{"formula": "La2AsSe", "sg": "I41/amd", "xc": "PET-OMAD-S (machine-learned potential)", "polycrystalline shear modulus in the Voigt-Reuss-Hill approximation [GPa]": 19.40, "Young's modulus (Voigt–Reuss–Hill average) [GPa]": 53.61, "C11 [GPa]": 164.2, "C12 [GPa]": 29.81, "C13 [GPa]": 31.48, "C33 [GPa]": 165.7}
{"formula": "monoclinic Rb3LuF6", "sg": "C2/m", "xc": "HISS", "calculated width of the largest electronic gap close to E_F [eV]": 8.923, "calculated energy separation between the highest filled and lowest empty states [eV]": 8.923}
{"formula": "tetragonal Ga2SiSe(110)", "sg": "I-42d", "case": "10.0 Å thick film", "xc": "DFT-LDA", "calculated E_g [eV]": 0.7}
{"formula": "trigonal Cs6OTe2", "sg": "P-3", "case": "I(Te), 1 out of 6", "xc": "DD-RSH-CAM", "calculated width of the largest electronic gap close to E_F [eV]": 2.190, "maximum local spin moment [μ_B]": 0.006}
{"formula": "rhombohedral HfNbTi3C5", "sg": "R3m", "case": "Ta(Ti) (site 3 of 3), 1 out of 12", "xc": "r2SCAN meta-GGA", "average DOS within approximately ±0.4 eV of the Fermi level [states/eV per atom]": 0.223}
{"formula": "tetragonal K2AlH5", "sg": "P4/mmm", "case": "Si(Al), 1 out of 4", "xc": "HSE06 hybrid DFT", "calculated width of the largest electronic gap close to E_F [eV]": 2.627, "calculated energy separation between the highest filled and lowest empty states [eV]": 0.000}
{"formula": "hexagonal Hf2S", "sg": "P6_3/mmc", "case": "Sb(Hf), 1 out of 16", "xc": "r2SCAN meta-GGA", "average DOS within approximately ±0.4 eV of the Fermi level [states/eV per atom]": 0.438}
{"formula": "rhombohedral Ti2AgAl3", "sg": "R-3m", "case": "V(Ag)^{×}, 24 atoms per supercell, pure elements as reference", "xc": "SevenNet-0 (machine-learned potential)", "formation energy [eV]": 0.7}
{"formula": "tetragonal MoPd4", "sg": "I4/m", "case": "Mo(Pd)^{×}, 30-atom cell, Mo-rich growth conditions", "xc": "TM", "remark": "doubtful: it includes the strain energy of another functional's geometry", "formation energy [eV]": 0.4}
{"formula": "monoclinic InBNP(010)", "sg": "Cm", "case": "7.5 Å thick film", "xc": "DFT (PBEsol)", "ionization energy [eV]": 4.8}
{"formula": "tetragonal RaCd2P2", "sg": "I4/mmm", "xc": "PET-MAD-S 1.6 (machine-learned potential)", "formation enthalpy [eV atom⁻¹]": -0.6}
{"formula": "monoclinic SrHOBr(010)", "sg": "C2/m", "case": "6.4 Å thick film", "xc": "r2SCAN+D3(BJ)", "specific surface energy [J m-2]": 0.6}